Calculated properties

With EAM (force field), we obtain for Ti3Co2Cu (P4/mmm, no. 123) (-3% biaxial strain in the (001) plane) (remark: without LO-TO splitting) a top zone-centre optical mode of 287 cm-1.
Calculations on L12 Pt3Al (+1.6% biaxial strain in the (110) plane, other dimensions held) with HISS+SOC (remark: without LO-TO splitting) yield a top zone-centre optical mode of 208 cm-1.
With DFT (LDA), we obtain for LaS2 (C2/m, no. 12) (remark: without LO-TO splitting) a top zone-centre optical mode of 423 cm-1.
With DFT-PBEsol, we obtain for Ta5W (C2/m) a V/N of 17.3 Å^3/atom.
Calculations on MgGa2SnO6 (P-3m1, no. 164) with rVV10 yield an elastic constant C33 of 77.35 GPa, an elastic constant C44 of 39.93 GPa and a ν (Hill average) of 0.256.
Calculations on MgBeZn2Se4 (R3m, no. 160) with PET-OMAD-S (machine-learned potential) yield a V/N of 21.9 Å^3/atom.
With PET-OMat-S+D3(BJ) (machine-learned potential), we obtain for Ag2HfI6 (R-3) a GH of 7.94 GPa, an E_VRH of 20.80 GPa, an elastic constant C11 of 34.65 GPa, an elastic constant C12 of 18.27 GPa, an elastic constant C13 of 9.76 GPa and an elastic constant C33 of 24.40 GPa.
Calculations on TiSi3C4 (R3m, no. 160) with PET-OMAD-S (machine-learned potential) yield a V/N of 11.0 Å^3/atom.
With rMS-RPBEl, we obtain for Hf2Bi (I4/mmm, no. 139) an E_form of -0.14 eV per atom.
With DFT-HSE06, we obtain for ordered In0.5Ga0.25Al0.25As (Amm2, no. 38) a computed band gap Eg of 0.99 eV.
Calculations on ordered Ta1.5Nb0.5Mn (Fmm2, no. 42) with DFT-PBEsol yield a longitudinal sound velocity vl (polycrystalline) of 4.521 km/s, a polycrystalline shear wave velocity of 1.690 km/s and a θD from elastic constants of 228.9 K.
With r2SCAN+D3(BJ), we obtain for MgSiAsP (I212121) an orientationally averaged effective hole mass (harmonic average) of 0.317 m_0.
Calculations on BaZnGe (P63/mmc) (+2.4% biaxial strain in the (0001) plane) with DFT-r2SCAN yield a strain component in the direction normal to (0001) of -1.698 %.
Calculations on YScO2 (R-3m, no. 166) (at 12 GPa) with DFT-PBEsol yield a cell length a of 3.409 Å, a cell parameter along the c axis of 17.91 Å, a mass density of 4.585 g/cm³, an average nearest-neighbor distance ⟨dNN⟩ of 2.024 Å and an average distance from the Y site to its 6 nearest neighbors of 2.219 Å.
Calculations on Ta4CN (P-3m1, no. 164) with DFT-r2SCAN yield an electronic density of states near the Fermi level (within about 0.2 eV) of 0.355 states/eV per atom, a free-carrier plasma energy averaged over all directions of 5.574 eV, an unscreened plasma energy in the basal plane of 5.254 eV, a c-axis Drude plasma frequency of 6.165 eV, a ρ × λ (directional average) of 11.23 10⁻¹⁶ Ω m² and a basal-plane ρλ of 12.37 10⁻¹⁶ Ω m².
Calculations on Ta2Pt (I4/mmm, no. 139) with DFT-HSE06 yield a computed band gap Eg of 0.00 eV.
With DFT-PBEsol, we obtain for Cd4Zn2SeS3Te2 (C2, no. 5) (-4.5% biaxial strain in the (001) plane) a V/N of 25.1 Å^3/atom.
Calculations on ordered AlP0.2Sb0.8 (I-4, no. 82) (-2.4% biaxial strain in the (001) plane) with DD-PBE0 yield a computed smallest direct gap of 1.744 eV.
Calculations on Ca4Nb2O9 (P6_3/m, no. 176) with DFT-PBEsol yield a wavenumber of the lowest-lying optical phonon at the Brillouin zone centre (negative if imaginary) of -78.77 cm-1, an average ε∞ of 3.931, a directionally averaged long-wavelength refractive index of 1.983 and a birefringence Δn (ne − no) of -0.145.
Calculations on CsNaLiTaS4 (I-4, no. 82) (at 4 GPa) with DFT-HSE06 yield a V/N of 24.6 Å^3/atom.
With DFT-HSE06, we obtain for Ir3Pb2Al (P4/mmm, no. 123) a computed band gap Eg of 0.00 eV.
With MACE-MPA-0 (machine-learned potential), we obtain for La3P2Se (Immm, no. 71) (remark: without LO-TO splitting) a top zone-centre optical mode of 239 cm-1.
With DFT-HSE06, we obtain for ordered SiSe1.5S0.5 (C2, no. 5) (remark: doubtful: it includes the strain energy of another functional's geometry) a formation energy referenced to the I-42d phases of SiS2 and SiSe2 of 5.069 meV/atom.
Calculations on SrBe2N2 (I4/mcm) with DFT-HSE06 yield a computed band gap Eg of 3.05 eV.
Calculations on ZnTa2O6 (P4_2/mnm, no. 136) (+3% uniaxial strain along [001]) with DD-r2SCANH yield a computed band gap Eg of 4.94 eV. Experimentally, unstrained ZnTa2O6 (Pbcn) has a band gap of 4.36 eV.
With MACE-MPA-0 (machine-learned potential), we obtain for Cr2CoAl3 (P4/mmm, no. 123) (remark: not the ground state; without LO-TO splitting) a top zone-centre optical mode of 340 cm-1.
Calculations on V4Mo (R-3m, no. 166) with PET-OMAD-S (machine-learned potential) yield a V/N of 13.4 Å^3/atom.
Calculations on Ca2AsCl (P4/mmm, no. 123) with DFT-r2SCAN yield an orientationally averaged effective hole mass (harmonic average) of 0.203 m_0.
Calculations on WRu3Co2 (P-6m2) with PBEsol+DMFT yield a largest paramagnetic-state d-shell local moment at long times of 0.666 μ_B, a largest equal-time local magnetic moment of any d shell of 1.639 μ_B and a mass enhancement factor of 1.719.
Calculations on Sc2GaN3 (P-3m1, no. 164) with DFT-PBEsol yield a θD from elastic constants of 709.9 K.
Calculations on SrYO4 (Cm, no. 8) with DFT-HSE06 (remark: doubtful: a missing or small moment may come from starting with too little spin, or none) yield an electronic density of states near the Fermi level (within about 0.2 eV) of 0.340 states/eV per atom.
With SCAN, we obtain for Na2LiTlI4 (Cmmm, no. 65) (-0.5% biaxial strain in the (010) plane) a computed band gap Eg of 3.13 eV.